Calculated properties

compound, space group, theory, double refraction, refractive index
Sr6ScGa(BO3)6, R-3, "r2SCANh, of the electrons alone, at long wavelengths", 0.021, 1.740
Ti₇Ge₃O₂₀, Cmmm, "r2SCAN, of the electrons alone, at long wavelengths", 0.207, 2.464
CaGa₄O₇, C2/c, "r2SCAN0, of the electrons alone, at long wavelengths", 0.036, 1.697
FeSb₃(PO₄)₆, R3, "HSE06, on the structure from r2SCAN+U, of the electrons alone, at long wavelengths", 0.013, 1.663